First-principles data

heavily doped InAs (F-43m) with 3.12% substitution of In by Cd ([Cd] = 5.6×10²⁰ cm⁻³), periodic impurity array (q = 0), undoped r2SCAN+rVV10 latt. params., w/o SOC by DFT-r2SCAN (remark: the same calculation in HSE06 missed its lab check) → theoretical change in the band gap on doping (between the host-like band edges) 0.001 eV
SiH2(NHtBu)2 adsorbed on Ge(100)-(2×1), with one Cl on each dimer atom, molecular adsorbate, areal density 0.39 nm⁻² by r²SCAN+rVV10 → shortest nonbonded distance from adsorbate H to surface Cl 2.87 Å
Al3Zr4 (#191), carbon interstitial defect by DFT-r2SCAN (remark: not checked against measurements) → formation energy relative to that of C's most stable site (extreme Zr-rich limit, where a native defect costs no energy) 0.00 eV, formation energy relative to that of C's most stable site (extreme Al-rich limit, where a native defect costs no energy) 0.00 eV, formation energy relative to that of C's most stable site (chemical potentials midway between their two extremes) 0.00 eV
clean (001) surface of germanium with 2×1 periodicity, reaction AsH3(g) → AsH2* + H* (dissociative adsorption; AsH2 goes to the Ge atom and H to the Sn atom) at neighbouring atoms of two dimers in one row (bare Ge and bare Sn), A = 2.56 nm² per surface cell by r²SCAN+rVV10 → zero-point correction to the transition-state energy (relative to the separated reactants) -0.05 eV, zero-point correction to the reaction energy (from the separated reactants to the product) 0.01 eV